{"compound": "4H-carborundum", "system": "W dopant on a C site (W_C), 4H polytype, hexagonal (h) C site, neutral, W relaxed off the site, like an interstitial beside a vacancy", "method": "DFT-HSE06", "remark": "from a small supercell, whose images affect the defect strongly", "closest W···Si contact distance among Si atoms adjacent to W or to its site before relaxation [angstrom]": 2.20, "W–Si stretching force constant for the nearest Si among the neighbors of W and of its initial site [eV/Å²]": 23.4, "length of each of the 2nd through 3rd shortest W–Si contacts, counting neighbors of W and of its unrelaxed position [angstrom]": 2.22, "W–Si bond-stretching force constant k (2nd–3rd closest Si among the neighbours of W and of its original site) [eV/Å²]": 19.6, "d(W–C) for the 2 closest C neighboring W or its starting site [angstrom]": 2.35, "spring constant for stretching between tungsten and each of the 2 closest carbon atoms adjacent to it or to its initial position [eV/Å²]": 7.0}